Simulation summary

thermal ALD of NiSi on Ni/Si-terminated NiSi(111) from Ni(Me-amd)2, then SiCl4, then H2, doses: 10 Pa for 2 s then 100 Pa for 10 s then 100 Pa for 10 s, with 5 s purges, Me-amd: N,N'-dimethylacetamidinate
functional: a mean-field microkinetic model on RPBE//rev-vdW-DF2 (worse than guessing on published processes)
remark: this model missed its lab check; growth from the precursor alone may be false; the precursor already loosens a ligand as it lands; the model has no sink for the precursor's carbon, so any that stays limits growth; unlimited, CVD-like growth from an endless supply of gas, off the film's composition, with solid C favoured
net areal density of Ni atoms added per cycle at 300 °C: 4.3 atoms/nm²
net areal density of Si atoms added per cycle at 300 °C: 0.00 atoms/nm²
net areal density of Ni atoms added per cycle at 400 °C: 920 atoms/nm²
net areal density of Si atoms added per cycle at 400 °C: 0.00 atoms/nm²

thermal ALD of NiSi2 on Si-terminated NiSi2(111) using Ni(acac)2 followed by SiH2Cl2, doses: 10 Pa for 2 s then 100 Pa for 10 s, with 5 s purges, acac: acetylacetonate
functional: a mean-field microkinetic model on optB88-vdW//rev-vdW-DF2 (worse than guessing on published processes)
remark: this model missed its lab check; the model has no sink for the precursor's carbon, so any that stays limits growth; saturation is unsure, as dense layers rebuild the surface; no growth of NiSi2, with solid SiO2 favoured; that may be false, as this functional puts deposition too far uphill; not yet steady
net areal density of Ni atoms added per cycle at 100 °C: 0.015 atoms/nm²
net areal density of Si atoms added per cycle at 100 °C: 0.00 atoms/nm²
net areal density of Ni atoms added per cycle at 300 °C: 0.00 atoms/nm²
net areal density of Si atoms added per cycle at 300 °C: 0.00 atoms/nm²

Ni2Si thermal ALD (NiCl2 → SiH3CH3) on Ni-terminated delta-Ni2Si(100) (b < a < c), doses: 10 Pa for 2 s then 100 Pa for 10 s, with 5 s purges
functional: a mean-field microkinetic model on r²SCAN+rVV10//rev-vdW-DF2 (worse than guessing on published processes)
remark: this model missed its lab check; growth from the precursor alone may be false; some by-products' volatility is assumed; saturation is unsure, as dense layers rebuild the surface; unlimited, CVD-like growth from an endless supply of gas, off the film's composition, with solid C favoured; the amount may depend on the film's assumed reach
net areal density of Ni atoms added per cycle at 300 °C: 48 atoms/nm²
net areal density of Si atoms added per cycle at 300 °C: 96 atoms/nm²
net areal density of Ni atoms added per cycle at 400 °C: 51 atoms/nm²
net areal density of Si atoms added per cycle at 400 °C: 100 atoms/nm²